TASK predicts that interstitial oxygen near the interface of SiO2 with Si0.75Ge0.25(110) pseudomorphically strained to Si (8.7 Å into the Si0.75Ge0.25 from interface 1, bonded to 2 Si at charge 0) (remark: one site in one model; shallow levels aren't counted) has a stable charge across the gap of Si0.75Ge0.25 of 0.00 e.